DFT results

AlB2-type ScB$_{2}$, (10$\bar{1}$1) surface plane / r²SCAN / surface energy: 2.45 J/m²
LiZn2GaO4 [I-42m] / r²SCAN / shear modulus: 45 GPa / Young's modulus: 119 GPa
cadmium indium tin phosphide (CdIn$_{2}$SnP$_{4}$) [I$\bar{4}$2m], temperature: 300 / Boltzmann equation in the hybrid HSE06 / mean lattice thermal conductivity at 300 K by the Boltzmann equation in HSE06: 31.02 W/(m K) / lattice thermal conductivity in its worst direction at 300 K by the Boltzmann equation in HSE06: 30.79 W/(m K) / ratio of the best direction's lattice thermal conductivity to the worst's at 300 K by the Boltzmann equation in HSE06: 1.02 / mean width of the phonons, as a share of their frequency, at 300 K by the Boltzmann equation in HSE06: 0.36 % / share of the lattice thermal conductivity that is tunnelling between modes at 300 K by the Boltzmann equation in HSE06: 0.24 %
CaTa4O11 [P6322] / HSE / lattice thermal conductivity along a at 300 K by the Boltzmann equation in HSE06: 1.84 W/(m K) / lattice thermal conductivity along b at 300 K by the Boltzmann equation in HSE06: 1.84 W/(m K) / lattice thermal conductivity along c at 300 K by the Boltzmann equation in HSE06: 3.20 W/(m K) / free path beyond which half of the heat is carried at 300 K by the Boltzmann equation in HSE06: 22.4 nm / mean lattice thermal conductivity with one isotope of each element at 300 K by the Boltzmann equation in HSE06: 2.33 W/(m K) / share of the heat-carrying phonons' scattering that is by four-phonon collisions at 300 K by the Boltzmann equation in HSE06: 16.4 %